Calculated properties

According to HSE, AlS in R3m has a computed least direct gap of 3.30 eV.

At the HSE level, RbTaB2O6 in Pmn21 shows a computed least direct gap of 5.46 eV.